Compound, Symmetry, Case, Functional, Remark, Result
D022 Ni3Cr, -, -, revPBE, not the ground state, net moment 0.34 μB/atom
TiIr3Al8, Cmmm, -, MACE-MPA-0 (machine-learned potential), -, energy of formation -0.49 eV/atom
Hf2VCN2, P3m1, -, GGA-PBEsol, -, density of states within about 0.2 eV of the Fermi level 0.392 states/eV per atom
SnSi4Ge5, I-4, -, r²SCAN, -, energy of formation 0.03 eV/atom
WNiAl2, No. 225, -, GGA-PBEsol, -, density of states within about 0.2 eV of the Fermi level 0.803 states/eV per atom; mean Fermi velocity 4.026 10⁵ m/s
SrNiOTe, No. 63, -, GGA-PBE, -, density of states within about 0.2 eV of the Fermi level 0.340 states/eV per atom
NbWMo, No. 156, -3% (0001) biaxial strain, PET-OMat-S (machine-learned potential), -, volume 16.3 Å³/atom
HfTiO4, C2/m, -1.5% uniaxial strain along [010], GGA-PBE, -, volume 12.9 Å³/atom